First-principles data

At the DFT-r2SCAN level, the 96 O atoms in amorphous-phase InGaZnO4 (quenched structure 1, no defects) (remark: not checked against measurements; a learned potential made the glass) shows an average initial-state O 1s binding energy shift of the 5 atoms bonded to 3 In and 1 Zn, relative to the average over all O atoms of -0.10 eV, an average initial-state O 1s binding energy shift of the 8 atoms bonded to 1 In and 2 Ga, relative to the average over all O atoms of 0.38 eV, a mean initial-state O 1s BE of the 4 atoms with a first shell of 1 In, 2 Ga and 1 Zn minus that of all O atoms of 0.34 eV, a mean initial-state O 1s BE of the 16 atoms with a first shell of 1 In, 1 Ga and 1 Zn minus that of all O atoms of -0.24 eV, a mean initial-state O 1s BE of the 5 atoms with a first shell of 1 In, 1 Ga and 2 Zn minus that of all O atoms of 0.43 eV and an average initial-state O 1s binding energy shift of the 4 atoms bonded to 1 In and 3 Zn, relative to the average over all O atoms of 0.13 eV.
At the DFT-r2SCAN level, the 11 O atoms (those within 4 Å of the defect) at an O vacancy holding one H (charge +1; as H on metal; the missing O was bonded to 3 In and 1 Zn; nearest metals Zn at 1.8 Å, In at 2.1 Å, In at 2.5 Å, In at 2.6 Å and Zn at 3.6 Å) in amorphous 3:1:2 indium-gallium-zinc oxide (remark: not checked against measurements; a learned potential made the glass; without the cell's charged background, about 0.2 eV higher per unit of positive charge) shows an average O 1s XPS binding-energy shift (initial-state approximation, referenced to the same atoms without the defect) of 0.10 eV.
At the DFT-r2SCAN level, the 13 O atoms (those within 4 Å of the defect) at interstitial H (charge -1; as H on metal; nearest metals In at 1.7 Å, In at 2.1 Å, Zn at 2.9 Å, Ga at 3.0 Å and In at 3.1 Å) in amorphous 4:2:3 indium-gallium-zinc oxide (remark: not checked against measurements; a learned potential made the glass; usually not the lowest form at this charge; without the cell's charged background, about 0.2 eV higher per unit of positive charge) shows an average O 1s XPS binding-energy shift (initial-state approximation, referenced to the same atoms without the defect) of -0.12 eV.
According to DFT-r2SCAN, the 14 non-hydroxyl O atoms (those within 4 Å of the defect) at interstitial H (charge -1; as a hydroxyl; nearest metals Ga at 2.4 Å, In at 2.4 Å, Zn at 2.5 Å, Zn at 2.7 Å and In at 3.1 Å) in amorphous 2:2:1 indium-gallium-zinc oxide (remark: not checked against measurements; a learned potential made the glass; metals trap two of the electrons, and in HSE06 such forms are almost never as stable as charge +1; includes a lasting rearrangement of the glass; without the cell's charged background, about 0.2 eV higher per unit of positive charge) has an average O 1s XPS binding-energy shift (initial-state approximation, referenced to the same atoms without the defect) of -0.15 eV.